Simulation summary

AlCuGaHf (No. 47); r2SCAN meta-GGA (remark: metallic, and in good metals electrons carry most of the heat); carrier thermal conductivity at 300 K according to the Wiedemann–Franz law: 57 W m⁻¹ K⁻¹; Pugh's ductility index (B/G): 1.62; P-wave velocity V<sub>P</sub>: 5.09 km s⁻¹; transverse sound velocity: 2.96 km s⁻¹; average sound velocity: 3.29 km s⁻¹; T<sub>Debye</sub>: 391 K; minimum lattice thermal conductivity: 0.98 W m⁻¹ K⁻¹
F<sub>6</sub>NaPuV (No. 163); HSE06 hybrid DFT; theoretical minimum direct energy gap: 2.73 eV